orthorhombic RbTlPb2F6 in Pmc21; r²SCAN+rVV10; formation energy: -2.50 eV/atom